Simulation summary

Crystal & Space group & Theory & Result \\
\hline
ZrCu & Pnma & DFT-r2SCAN & states at the Fermi level per eV per atom of its element (Zr 4d) 0.83; states at the Fermi level per eV per atom of its element (Cu 3d) 0.12 \\
Al4BaNi & #51 & DFT-r2SCAN & states at the Fermi level per eV per atom of its element (Ba 5d) 0.36; states at the Fermi level per eV per atom of its element (Ni 3d) 0.25; states at the Fermi level per eV per atom of its element (Al 3p) 0.21 \\
BiIn2Sn & #99 & r²SCAN+rVV10 & states at the Fermi level per eV per atom of its element (In 5s) 0.13; states at the Fermi level per eV per atom of its element (In 5p) 0.30; states at the Fermi level per eV per atom of its element (Sn 5s) 0.085; states at the Fermi level per eV per atom of its element (Sn 5p) 0.46; states at the Fermi level per eV per atom of its element (Bi 6s) 0.033; states at the Fermi level per eV per atom of its element (Bi 6p) 0.54 \\
NiIr3 & Imm2 & DFT-r2SCAN & states at the Fermi level per eV per atom of its element (Ni 3d) 1.07; states at the Fermi level per eV per atom of its element (Ir 5d) 0.72 \\
Cu2Pd2Ta & #12 & DFT-r2SCAN & states at the Fermi level per eV per atom of its element (Ta 5d) 0.61; states at the Fermi level per eV per atom of its element (Pd 4d) 0.17; states at the Fermi level per eV per atom of its element (Cu 3d) 0.055 \\
S7Sc3Y2 & #12 & DFT-r2SCAN & states at the Fermi level per eV per atom of its element (Y 4d) 0.14; states at the Fermi level per eV per atom of its element (Sc 3d) 0.33; states at the Fermi level per eV per atom of its element (S 3p) 0.020 \\
Ni8Ga2P & Immm & DFT-r2SCAN & states at the Fermi level per eV per atom of its element (Ni 3d) 0.60; states at the Fermi level per eV per atom of its element (Ga 4s) 0.037; states at the Fermi level per eV per atom of its element (Ga 4p) 0.26; states at the Fermi level per eV per atom of its element (P 3p) 0.27 \\
CO3Ti3 & #11 & DFT-r2SCAN & states at the Fermi level per eV per atom of its element (Ti 3d) 0.51; states at the Fermi level per eV per atom of its element (C 2p) 0.030; states at the Fermi level per eV per atom of its element (O 2p) 0.048 \\
Ca2MgZn5 & #63 & DFT-r2SCAN & states at the Fermi level per eV per atom of its element (Ca 3d) 0.73; states at the Fermi level per eV per atom of its element (Zn 3d) 0.006 \\
ScSeTeY & #160 & DFT-r2SCAN & states at the Fermi level per eV per atom of its element (Y 4d) 0.21; states at the Fermi level per eV per atom of its element (Sc 3d) 0.22; states at the Fermi level per eV per atom of its element (Te 5s) 0.003; states at the Fermi level per eV per atom of its element (Te 5p) 0.016; states at the Fermi level per eV per atom of its element (Se 4p) 0.013 \\
CuSbTe & #62 & r²SCAN+rVV10 & states at the Fermi level per eV per atom of its element (Cu 3d) 0.016; states at the Fermi level per eV per atom of its element (Sb 5s) 0.003; states at the Fermi level per eV per atom of its element (Sb 5p) 0.035; states at the Fermi level per eV per atom of its element (Te 5s) 0.003; states at the Fermi level per eV per atom of its element (Te 5p) 0.036 \\
LuNiH4 & Cmcm & DFT-r2SCAN & states at the Fermi level per eV per atom of its element (Lu 5d) 0.32; states at the Fermi level per eV per atom of its element (Lu 4f) 0.001; states at the Fermi level per eV per atom of its element (Ni 3d) 0.33; states at the Fermi level per eV per atom of its element (H 1s) 0.023 \\
BCaNi3Pd & #191 & DFT-r2SCAN & states at the Fermi level per eV per atom of its element (Ca 3d) 0.14; states at the Fermi level per eV per atom of its element (Ni 3d) 0.43; states at the Fermi level per eV per atom of its element (Pd 4d) 0.31; states at the Fermi level per eV per atom of its element (B 2p) 0.20 \\
Al4La2Pt3Ru & #115 & DFT-r2SCAN & states at the Fermi level per eV per atom of its element (La 5d) 0.87; states at the Fermi level per eV per atom of its element (La 4f) 0.089; states at the Fermi level per eV per atom of its element (Ru 4d) 0.41; states at the Fermi level per eV per atom of its element (Pt 5d) 0.21; states at the Fermi level per eV per atom of its element (Al 3p) 0.54 \\
AgAuB2Pt6 & #191 & DFT-r2SCAN & states at the Fermi level per eV per atom of its element (Pt 5d) 0.37; states at the Fermi level per eV per atom of its element (Ag 4d) 0.050; states at the Fermi level per eV per atom of its element (Au 5d) 0.12; states at the Fermi level per eV per atom of its element (B 2p) 0.15 \\
As4IrLa2Ni3 & #115 & DFT-r2SCAN & states at the Fermi level per eV per atom of its element (La 5d) 0.29; states at the Fermi level per eV per atom of its element (La 4f) 0.072; states at the Fermi level per eV per atom of its element (Ni 3d) 0.40; states at the Fermi level per eV per atom of its element (Ir 5d) 0.47; states at the Fermi level per eV per atom of its element (As 4s) 0.021; states at the Fermi level per eV per atom of its element (As 4p) 0.20 \\
AgMgRu2Y4 & #166 & DFT-r2SCAN & states at the Fermi level per eV per atom of its element (Y 4d) 0.71; states at the Fermi level per eV per atom of its element (Ru 4d) 0.42; states at the Fermi level per eV per atom of its element (Ag 4d) 0.093 \\
Ga4Sr3Zn2 & #12 & DFT-r2SCAN & states at the Fermi level per eV per atom of its element (Sr 4d) 0.61; states at the Fermi level per eV per atom of its element (Zn 3d) 0.014; states at the Fermi level per eV per atom of its element (Ga 4s) 0.020; states at the Fermi level per eV per atom of its element (Ga 4p) 0.72 \\
GaPPd6Sr2 & #166 & DFT-r2SCAN & states at the Fermi level per eV per atom of its element (Sr 4d) 0.043; states at the Fermi level per eV per atom of its element (Pd 4d) 0.064; states at the Fermi level per eV per atom of its element (Ga 4s) 0.001; states at the Fermi level per eV per atom of its element (Ga 4p) 0.033; states at the Fermi level per eV per atom of its element (P 3p) 0.097 \\
Au2Ba2PdSr2 & #12 & DFT-r2SCAN & states at the Fermi level per eV per atom of its element (Ba 5d) 0.73; states at the Fermi level per eV per atom of its element (Sr 4d) 0.58; states at the Fermi level per eV per atom of its element (Pd 4d) 0.058; states at the Fermi level per eV per atom of its element (Au 5d) 0.029 \\
In2MgNi2 & #59 & DFT-r2SCAN & states at the Fermi level per eV per atom of its element (Ni 3d) 0.60; states at the Fermi level per eV per atom of its element (In 5s) 0.064; states at the Fermi level per eV per atom of its element (In 5p) 0.45 \\
Fe13Ir3 & Amm2 & DFT-r2SCAN & states at the Fermi level per eV per atom of its element (Fe 3d) 0.30; states at the Fermi level per eV per atom of its element (Ir 5d) 0.55 \\
Fe8ScTi3 & #160 & DFT-r2SCAN & states at the Fermi level per eV per atom of its element (Sc 3d) 0.28; states at the Fermi level per eV per atom of its element (Ti 3d) 0.54; states at the Fermi level per eV per atom of its element (Fe 3d) 0.40 \\
In2ScSe4 & #166 & r²SCAN+rVV10 & states at the Fermi level per eV per atom of its element (Sc 3d) 1.46; states at the Fermi level per eV per atom of its element (In 5s) 0.46; states at the Fermi level per eV per atom of its element (In 5p) 0.10; states at the Fermi level per eV per atom of its element (Se 4p) 0.21 \\